Calculated properties

According to DFT-HSE06, SrCa2NSb (P4/mmm) has a theoretical lowest direct band-gap energy E_dir of 0.944 eV.
According to DFT-r2SCAN, Mg3Zn2S3Se2 (R3m) (under 1 GPa) has a theoretical lowest direct band-gap energy E_dir of 2.698 eV.
At the DFT-HSE06 level, ordered Ge0.5Si0.5O2 (Cmmm) (under 3 GPa) shows a theoretical lowest direct band-gap energy E_dir of 5.416 eV.
According to HISS, SrP4 (P21/c) has a theoretical lowest direct band-gap energy E_dir of 1.651 eV.
At the evGW@r2SCAN level, Rb2CuAuC4 (Pmmm) (at 0.5 GPa) shows a theoretical lowest direct band-gap energy E_dir of 3.747 eV.
At the DFT-HSE06 level, Zn2STe (P3m1) (+3% uniaxial strain along [11-20], other dimensions held) shows a theoretical lowest direct band-gap energy E_dir of 1.220 eV, an energy difference ΔE with respect to the unstrained lattice of 6.108 meV/atom and an applied uniaxial stress (σ > 0 for tension) of 2.599 GPa.
At the DFT-HSE06 level, Mg5ZnO6 (P-3m1) ((0001) biaxial strain, ε = +0.75%) shows a theoretical lowest direct band-gap energy E_dir of 5.299 eV.
At the DFT-HSE06 level, BeHgMg2Te4 (R3m) shows a theoretical lowest direct band-gap energy E_dir of 1.671 eV.
At the DFT (LDA) level, CaV2O6 (C2/m) (+1% strain applied along the [001] axis) shows a theoretical lowest direct band-gap energy E_dir of 2.756 eV.
According to DFT-PBEsol, KAsF4 (C2) ((001) biaxial strain, ε = -0.75%) has a theoretical lowest direct band-gap energy E_dir of 4.851 eV.
According to r2SCAN+rVV10, InGaTe2 (P3m1) (+1.2% biaxial strain in the (0001) plane) has a theoretical lowest direct band-gap energy E_dir of 0.341 eV.
According to DFT-HSE06, HfSn2GeO8 (Immm) has a theoretical lowest direct band-gap energy E_dir of 3.325 eV.